Crystal; System; Theory; Remark; Result
P atom inserted into amorphous Zr41Si11N48; initial guess: largest voids, structure relaxed, mean across sites; DFT (r2SCAN); a learned potential made the glass; "P Bader charge at the local minimum -1.14 e; V_Bader(P) at the energy minimum 23.3 Å³; μ(P) at the equilibrium site 0 μ_B; distance from P to its nearest neighbor at rest 2.17 angstrom"
loss of one I atom from adsorbed AlCl2I to the surface, forming AlCl2* and I*, on Al-terminated Ni2Al3(10-11); -; harmonic transition-state theory on rev-vdW-DF2; this method missed its lab check on barriers; "log10 k_f(200 °C) in s⁻¹ 10.0; log10 k_f(300 °C) in s⁻¹ 10.5; log10 k_f(400 °C) in s⁻¹ 10.9; base-10 logarithm of the per-site reverse rate constant in s⁻¹ at 300 °C and unit coverages 10.0; log10 of the reaction probability per gas-surface collision at 300 °C 0.0"